{"formula": "RbCa2PuCl8", "sg": "P2/m", "xc": "r2SCAN+U", "Bader partial charge averaged over Rb sites [e]": 0.86, "Bader partial charge averaged over Ca sites [e]": 1.63, "Bader partial charge averaged over Pu sites [e]": 2.09, "Bader partial charge averaged over Cl sites [e]": -0.78}
{"formula": "orthorhombic Al2 Si1 Zr1", "sg": "Cmcm, orthorhombic", "xc": "DFT-r2SCAN", "Bader partial charge averaged over Zr sites [e]": 1.20, "Bader partial charge averaged over Al sites [e]": 0.82, "Bader partial charge averaged over Si sites [e]": -2.84}